- amorphous HfO2 on monolayer WS2, O atom (bonded to 2 Hf at 1.89 to 2.07 Å with an angle of 144°; 0.0 Å from the defect's centre; 2.0 Å into the amorphous HfO2 from the interface) at an O dangling bond (backed by one Hf) (charge -1; 2.0 Å into the amorphous HfO2 from the interface) in a stack: PBEsol ΔSCF on HSE06+D3(BJ) geometries (remark: atoms' shifts narrowly missed their lab check; one small model of the interface) O 1s core-level shift relative to the same atom in the defect-free structure -1.37 eV, initial-state contribution to the O 1s core-level shift relative to the same atom without the defect -0.71 eV, final-state (screening) contribution to the O 1s binding energy shift relative to the same atom in the defect-free structure -0.66 eV
- the second intermediate in the aqueous cleavage of the Ge-O bond of Ge(OH)3-OSiH3 (a cluster model of SiGe's oxide) by H3PO4, 2 further explicit waters, etchant at 1 mol/L, associative path; at this point: adduct: ωB97M-V/SMD//B3LYP-D4 Ge–O(leaving group) Wiberg bond index 0.35, IAO charge on the central Ge atom 1.75 e, IAO charge on the leaving O -0.83 e